Relaxed structures from a DFT study of S on P's site at the P core of the 90° Shockley partial in InP (F-43m)

They can include metastable forms and reference structures, such as a clean host or a free molecule. Learned potentials proposed many of the starting structures, and made any amorphous part.

The defect in the dipole's cell (In288P287S, charge -2, net moment 1 μB), relaxed in r2SCAN:
576
Lattice="20.4103 -20.5032 0.021 22.9027 20.5032 -0.0398 0 0 16.707" pbc="T T T"
P 21.219 -17.525 0.023
In 23.613 -16.665 0.021
P 16.287 -14.083 0.022
P 23.506 -14.108 0.01
In 18.703 -13.235 0.019
P 11.416 -10.674 0.028
P 18.674 -10.672 0.011
In 21.089 -9.82 0.006
P 21.131 -7.261 0.003
In 30.642 -6.488 0.005
In 8.946 -6.376 0.023
In 23.542 -6.396 -0.002
P 8.846 -3.819 0.024
In 3.958 -2.986 0.018
In 18.927 -2.981 -0.003
P 19.366 -0.448 -0.009
P 39.648 -0.428 -0.001
In 1.114 0.423 0.02
In 8.186 0.402 0.043
P 22.081 2.99 -0.013
P 36.882 2.982 0.012
In 17.379 3.91 -0.007
In 24.509 3.851 -0.011
In 39.296 3.855 -0.007
P 31.906 6.303 0.025
P 24.606 6.412 -0.009
P 17.44 6.454 -0.002
In 27.035 7.243 -0.001
In 34.312 7.239 0.004
In 19.831 7.293 -0.01
P 19.834 9.845 -0.003
P 27.055 9.81 -0.005
In 15.03 10.653 0.016
In 22.233 10.697 -0.01
In 29.477 10.662 0.009
P 29.438 13.23 -0.008
P 22.174 13.254 -0.01
In 17.351 14.093 0.012
In 24.58 14.101 -0.015
P 24.449 16.657 -0.024
In 19.594 17.526 -0.004
P 37.633 -3.856 0.051
In 33 -3.131 0.113
S 32.824 -0.624 0.129
P 3.538 -0.447 0.08
In 37.2 0.422 0.053
In 31.917 3.696 0.081
P 14.98 13.2 0.057
In 14.54 0.599 0.198
In 12.054 0.596 1.468
P 12.746 -3.722 1.933
In 12.665 -6.302 2.036
In 25.434 0.42 1.994
P 11.427 3.04 2.017
In 6.758 3.894 2.039
In 13.788 3.946 2.046
In 9.068 7.285 2.03
P 17.627 -17.501 2.116
In 20.033 -16.649 2.113
P 19.916 -14.093 2.104
P 27.086 -14.063 2.069
In 15.051 -13.242 2.114
In 22.32 -13.242 2.099
P 15.044 -10.666 2.102
P 22.281 -10.686 2.092
P 29.449 -10.679 2.072
In 31.858 -9.877 2.081
In 10.212 -9.777 2.122
In 17.469 -9.811 2.102
In 24.68 -9.823 2.09
P 24.707 -7.273 2.085
P 31.83 -7.345 2.081
P 10.226 -7.186 2.109
P 17.516 -7.246 2.103
In 19.944 -6.396 2.094
In 27.108 -6.422 2.082
P 27.206 -3.879 2.075
P 5.218 -3.825 2.118
P 20.098 -3.837 2.096
In 22.529 -2.963 2.077
In 29.587 -2.977 2.089
In 15.273 -2.927 2.059
In 36.45 -2.938 2.137
P 30.27 -0.546 2.103
P 15.902 -0.441 2.115
P 22.964 -0.426 2.057
P 35.963 -0.427 2.127
In 4.785 0.426 2.145
In 18.275 0.43 2.102
In 40.859 0.449 2.063
P 4.395 2.973 2.083
P 18.51 2.988 2.078
P 25.735 2.977 2.055
In 28.213 3.779 2.064
In 35.6 3.773 2.113
In 20.906 3.858 2.077
P 21.005 6.417 2.078
P 28.259 6.361 2.072
P 35.54 6.361 2.087
P 13.841 6.48 2.076
In 30.701 7.19 2.12
In 16.242 7.281 2.085
In 23.411 7.276 2.078
P 16.236 9.826 2.098
P 23.434 9.838 2.079
P 30.712 9.786 2.092
In 18.625 10.684 2.084
In 25.848 10.689 2.079
P 18.568 13.236 2.085
P 25.807 13.252 2.077
In 20.956 14.098 2.077
In 28.224 14.115 2.082
P 20.823 16.652 2.068
In 23.212 17.51 2.062
P 22.855 20.058 2.062
In 34.19 -6.434 2.161
In 7.64 -2.921 2.15
P 33.178 2.828 2.169
P 34.111 -3.885 2.254
P 7.239 -0.381 2.261
In 33.295 0.233 2.498
P 12.318 -0.422 3.857
In 28.933 0.337 4.038
In 11.637 -2.886 4.092
P 26.484 -0.444 4.137
In 37.291 0.448 4.089
P 14.926 2.974 4.117
P 7.878 3.102 4.149
In 24.525 3.845 4.141
In 10.268 3.939 4.117
P 10.26 6.48 4.119
P 21.231 -17.519 4.202
In 23.63 -16.663 4.197
P 16.298 -14.08 4.198
P 23.51 -14.108 4.187
In 25.904 -13.25 4.176
In 18.712 -13.233 4.193
P 11.417 -10.687 4.204
P 18.682 -10.675 4.186
P 25.854 -10.7 4.174
In 28.251 -9.865 4.165
In 13.828 -9.77 4.182
In 21.094 -9.823 4.182
P 21.136 -7.266 4.177
P 28.244 -7.33 4.169
P 13.853 -7.184 4.158
In 30.649 -6.553 4.178
In 16.303 -6.363 4.187
In 23.542 -6.396 4.172
In 9.024 -6.246 4.199
P 30.63 -4.048 4.151
P 37.68 -3.869 4.179
P 16.422 -3.8 4.191
P 23.68 -3.844 4.167
P 9.06 -3.638 4.207
In 3.932 -2.996 4.196
In 18.891 -2.961 4.174
In 26.092 -2.978 4.16
P 3.542 -0.451 4.189
P 19.353 -0.43 4.228
P 39.719 -0.421 4.158
In 1.137 0.431 4.175
In 14.714 0.401 4.192
In 21.787 0.437 4.161
P 29.389 2.899 4.169
P 22.095 2.99 4.156
P 36.902 2.995 4.191
In 17.314 3.838 4.157
In 39.311 3.863 4.169
P 31.905 6.262 4.211
P 17.408 6.398 4.168
P 24.622 6.413 4.155
In 34.306 7.222 4.175
In 12.656 7.298 4.163
In 19.804 7.259 4.164
In 27.048 7.261 4.151
P 12.639 9.834 4.163
P 19.82 9.817 4.166
P 27.081 9.836 4.16
In 15.035 10.665 4.181
In 22.219 10.68 4.166
In 29.507 10.709 4.168
P 14.996 13.208 4.202
P 22.164 13.238 4.164
P 29.506 13.297 4.161
In 17.372 14.086 4.171
In 24.568 14.089 4.162
P 24.431 16.645 4.155
In 19.63 17.53 4.157
In 31.907 3.633 4.258
In 32.922 -3.054 4.381
In 8.359 0.584 4.39
P 32.376 -0.588 4.895
In 10.845 0.586 5.656
P 30.224 -0.572 6.038
In 22.513 -2.974 6.249
In 29.6 -3.038 6.217
P 36.25 -0.47 6.202
In 40.895 0.447 6.24
In 25.342 0.451 6.218
P 11.436 3.035 6.179
P 18.487 2.982 6.249
P 25.704 2.997 6.24
In 20.897 3.842 6.24
In 28.162 3.832 6.215
In 13.826 3.86 6.22
P 13.838 6.416 6.231
P 21 6.406 6.25
P 28.24 6.4 6.247
In 9.069 7.279 6.22
In 23.41 7.262 6.242
In 25.845 10.672 6.247
P 18.576 13.217 6.25
P 25.797 13.234 6.247
In 28.213 14.092 6.243
P 20.832 16.65 6.246
In 23.221 17.516 6.249
P 22.907 20.071 6.248
P 17.624 -17.506 6.302
In 20.033 -16.654 6.294
P 19.915 -14.095 6.285
P 27.085 -14.068 6.278
In 15.069 -13.224 6.282
In 22.32 -13.245 6.278
P 15.049 -10.655 6.266
P 22.282 -10.686 6.272
P 29.45 -10.68 6.255
In 31.853 -9.865 6.277
In 10.211 -9.776 6.285
In 17.474 -9.813 6.271
In 24.681 -9.82 6.259
P 17.52 -7.253 6.261
P 24.708 -7.269 6.261
P 31.843 -7.332 6.279
P 10.224 -7.186 6.285
In 34.229 -6.491 6.328
In 19.944 -6.401 6.262
In 27.113 -6.425 6.256
In 12.662 -6.302 6.269
P 5.197 -3.856 6.274
P 27.207 -3.879 6.256
P 20.089 -3.847 6.253
P 12.733 -3.717 6.274
In 36.515 -3.019 6.272
In 7.606 -2.928 6.273
In 15.239 -2.911 6.301
P 6.992 -0.439 6.324
P 22.928 -0.436 6.25
In 4.625 0.42 6.313
In 18.116 0.436 6.302
P 4.384 2.979 6.272
In 35.649 3.829 6.291
In 6.758 3.885 6.265
P 35.56 6.398 6.267
In 30.684 7.218 6.263
In 16.228 7.264 6.253
P 16.231 9.815 6.263
P 23.43 9.825 6.251
P 30.705 9.807 6.258
In 18.626 10.666 6.254
In 20.962 14.094 6.254
P 34.187 -3.956 6.389
P 15.654 -0.375 6.416
P 33.245 2.889 6.396
In 33.886 0.378 6.692
P 10.573 -0.439 8.033
In 29.011 0.409 8.117
P 25.872 -10.653 8.349
In 28.277 -9.816 8.34
P 28.298 -7.266 8.344
P 13.884 -7.233 8.334
In 23.535 -6.398 8.348
P 30.772 -3.872 8.331
P 16.471 -3.842 8.347
P 23.668 -3.842 8.343
In 18.916 -2.983 8.348
In 26.075 -2.958 8.322
In 11.262 -2.908 8.266
P 19.351 -0.449 8.341
P 26.529 -0.429 8.279
P 39.773 -0.448 8.345
In 21.757 0.445 8.322
In 37.377 0.402 8.27
P 7.935 2.976 8.33
P 22.075 2.994 8.336
P 29.372 2.958 8.304
P 15.007 3.107 8.333
In 10.295 3.89 8.278
In 17.381 3.909 8.341
In 24.502 3.857 8.325
P 10.256 6.436 8.3
P 24.603 6.417 8.34
P 17.44 6.454 8.342
In 12.657 7.248 8.319
In 34.301 7.238 8.35
In 19.834 7.29 8.341
In 27.03 7.252 8.34
P 12.647 9.787 8.325
P 19.834 9.842 8.347
P 27.051 9.817 8.344
In 22.234 10.69 8.343
In 29.475 10.663 8.348
P 22.176 13.247 8.344
P 29.436 13.231 8.34
In 17.383 14.037 8.345
In 24.583 14.095 8.341
P 24.454 16.651 8.337
In 19.635 17.497 8.343
P 21.23 -17.522 8.385
In 23.623 -16.658 8.379
P 16.282 -14.087 8.377
P 23.517 -14.098 8.367
In 18.701 -13.237 8.373
In 25.899 -13.2 8.351
P 11.411 -10.675 8.381
P 18.671 -10.675 8.365
In 13.834 -9.804 8.36
In 21.086 -9.822 8.359
P 21.125 -7.263 8.356
In 8.943 -6.373 8.375
In 16.323 -6.396 8.354
In 30.699 -6.426 8.354
P 37.69 -3.922 8.355
P 8.844 -3.817 8.377
In 3.963 -2.991 8.376
P 3.558 -0.449 8.447
In 1.144 0.428 8.404
In 8.184 0.4 8.397
P 36.891 2.94 8.374
In 31.859 3.745 8.401
In 39.297 3.855 8.355
P 31.882 6.337 8.367
In 15.038 10.633 8.36
P 15 13.177 8.397
In 14.545 0.596 8.55
In 33.178 -3.089 8.556
P 33.933 -0.628 9.176
In 12.057 0.593 9.818
P 35.963 -0.624 10.153
P 12.745 -3.721 10.287
P 29.941 -0.487 10.288
P 27.084 -14.066 10.423
P 22.282 -10.685 10.444
P 29.443 -10.688 10.424
In 31.855 -9.907 10.427
In 24.682 -9.82 10.44
P 31.835 -7.376 10.423
P 24.71 -7.267 10.433
In 19.931 -6.405 10.445
In 27.112 -6.418 10.424
In 12.664 -6.3 10.389
P 27.205 -3.865 10.407
P 20.077 -3.845 10.449
In 22.502 -2.967 10.427
In 29.605 -3.032 10.401
In 15.272 -2.927 10.415
P 22.896 -0.426 10.422
In 25.332 0.448 10.36
In 40.865 0.447 10.449
P 4.397 2.971 10.441
P 11.429 3.036 10.369
P 18.51 2.99 10.431
P 25.701 2.993 10.414
In 35.53 3.704 10.436
In 28.166 3.814 10.41
In 6.759 3.892 10.393
In 13.791 3.941 10.398
In 20.908 3.858 10.434
P 35.502 6.31 10.43
P 21.005 6.418 10.435
P 28.241 6.387 10.43
P 13.843 6.473 10.428
In 9.066 7.277 10.381
In 16.247 7.269 10.435
In 23.413 7.274 10.435
P 16.24 9.812 10.449
P 23.433 9.836 10.437
P 30.704 9.81 10.442
In 18.63 10.671 10.442
In 25.849 10.684 10.437
P 18.573 13.222 10.448
P 25.806 13.249 10.436
In 20.962 14.086 10.437
In 28.225 14.111 10.436
P 20.831 16.641 10.435
In 23.219 17.505 10.425
P 22.857 20.054 10.435
P 17.634 -17.507 10.472
In 20.04 -16.649 10.472
P 19.915 -14.094 10.459
In 15.021 -13.273 10.463
In 22.32 -13.241 10.452
P 15.029 -10.69 10.455
In 10.21 -9.77 10.472
In 17.455 -9.827 10.454
P 17.505 -7.259 10.456
P 10.225 -7.181 10.462
In 34.218 -6.558 10.534
P 5.219 -3.83 10.477
In 36.503 -3.132 10.454
In 7.64 -2.923 10.507
P 15.904 -0.441 10.472
In 4.791 0.425 10.513
In 18.277 0.431 10.46
P 33.017 2.869 10.544
In 30.678 7.223 10.46
P 7.244 -0.383 10.62
P 34.163 -4.029 10.67
In 32.266 0.398 10.816
P 12.319 -0.421 12.211
In 11.639 -2.886 12.447
In 28.814 0.403 12.379
In 37.087 0.418 12.415
P 16.274 -14.106 12.546
P 23.506 -14.112 12.54
In 18.693 -13.25 12.544
In 25.9 -13.256 12.529
P 18.671 -10.689 12.537
P 25.846 -10.707 12.526
In 28.243 -9.879 12.517
In 13.827 -9.771 12.533
In 21.084 -9.832 12.532
P 21.128 -7.274 12.527
P 28.229 -7.342 12.515
P 13.853 -7.185 12.511
In 30.643 -6.609 12.515
In 16.302 -6.365 12.541
In 23.533 -6.402 12.518
P 30.606 -4.095 12.469
P 16.42 -3.801 12.547
P 23.665 -3.848 12.51
In 18.888 -2.962 12.534
In 26.073 -2.985 12.494
P 26.416 -0.44 12.481
P 39.568 -0.437 12.456
In 1.124 0.426 12.55
In 14.716 0.401 12.548
In 21.777 0.44 12.547
P 29.352 2.931 12.519
P 14.927 2.974 12.473
P 22.09 2.991 12.521
P 36.849 2.967 12.509
P 7.879 3.098 12.503
In 17.316 3.837 12.513
In 39.285 3.834 12.505
In 10.27 3.933 12.469
In 24.517 3.85 12.515
P 17.408 6.397 12.526
P 24.62 6.416 12.52
P 10.258 6.473 12.471
In 34.305 7.229 12.521
In 12.655 7.284 12.515
In 19.803 7.261 12.524
In 27.047 7.26 12.525
P 12.638 9.819 12.515
P 19.818 9.82 12.533
P 27.08 9.835 12.523
In 15.045 10.615 12.547
In 22.218 10.679 12.527
In 29.504 10.712 12.529
P 22.162 13.238 12.53
P 29.507 13.298 12.519
In 17.376 14.06 12.542
In 24.567 14.087 12.522
P 24.428 16.644 12.521
In 19.619 17.524 12.51
P 21.232 -17.524 12.558
In 23.63 -16.666 12.552
P 11.416 -10.683 12.553
In 9.025 -6.246 12.555
P 37.676 -3.888 12.573
P 9.062 -3.638 12.563
In 3.931 -2.999 12.555
P 3.533 -0.455 12.552
P 19.346 -0.43 12.595
In 31.842 3.761 12.627
P 31.877 6.344 12.573
P 15.014 13.15 12.587
In 32.902 -3.154 12.714
In 8.366 0.581 12.747
P 32.191 -0.674 13.217
In 10.85 0.585 14.013
P 30.195 -0.644 14.25
In 29.567 -3.133 14.543
P 11.437 3.035 14.534
P 17.601 -17.514 14.639
In 20.017 -16.666 14.639
P 19.901 -14.106 14.635
P 27.082 -14.074 14.63
In 22.308 -13.254 14.629
In 15.071 -13.224 14.636
P 15.05 -10.655 14.617
P 22.27 -10.695 14.623
P 29.443 -10.692 14.607
In 31.848 -9.884 14.627
In 10.214 -9.777 14.642
In 17.475 -9.813 14.624
In 24.669 -9.831 14.611
P 31.822 -7.352 14.632
P 17.523 -7.253 14.613
P 24.691 -7.28 14.609
P 10.226 -7.187 14.639
In 19.948 -6.401 14.616
In 27.094 -6.446 14.604
In 12.664 -6.302 14.623
P 5.199 -3.857 14.63
P 27.164 -3.897 14.591
P 20.098 -3.846 14.608
P 12.734 -3.717 14.629
In 22.525 -2.974 14.61
In 36.468 -3.025 14.649
In 7.609 -2.93 14.628
P 36.144 -0.472 14.589
P 22.958 -0.438 14.62
In 25.384 0.441 14.628
In 40.766 0.428 14.58
P 4.385 2.976 14.625
P 18.485 2.983 14.608
P 25.706 2.991 14.61
In 20.895 3.844 14.604
In 28.165 3.807 14.615
In 35.64 3.842 14.635
In 6.758 3.881 14.618
In 13.825 3.861 14.576
P 13.836 6.417 14.589
P 21 6.407 14.609
P 28.245 6.381 14.618
P 35.558 6.407 14.612
In 9.066 7.269 14.571
In 16.23 7.257 14.617
In 23.408 7.263 14.606
P 16.234 9.805 14.64
P 23.431 9.825 14.61
P 30.704 9.815 14.624
In 18.621 10.678 14.621
In 25.846 10.671 14.609
P 18.564 13.233 14.637
P 25.799 13.233 14.605
In 20.951 14.106 14.614
In 28.215 14.091 14.601
P 20.809 16.665 14.612
In 23.202 17.524 14.604
P 22.818 20.073 14.587
In 34.21 -6.524 14.679
P 34.151 -3.985 14.736
In 15.241 -2.911 14.658
P 6.995 -0.44 14.678
In 4.628 0.418 14.666
In 18.113 0.437 14.668
P 33.228 2.936 14.692
In 30.678 7.231 14.66
P 15.652 -0.374 14.775
In 33.786 0.433 14.821
P 10.575 -0.44 16.389
In 11.264 -2.909 16.621
P 26.694 -0.447 16.62
In 10.296 3.894 16.632
In 25.888 -13.215 16.703
P 25.853 -10.672 16.702
In 13.839 -9.801 16.713
In 28.256 -9.848 16.693
P 28.249 -7.308 16.696
P 13.889 -7.229 16.687
In 16.329 -6.393 16.707
P 30.632 -3.96 16.69
P 16.48 -3.839 16.701
P 23.691 -3.839 16.697
In 26.106 -2.957 16.695
In 29.276 0.32 16.673
In 21.778 0.439 16.688
P 29.436 2.904 16.664
P 7.936 2.977 16.684
P 15.004 3.11 16.689
P 10.256 6.44 16.654
In 12.656 7.257 16.675
P 12.642 9.797 16.685
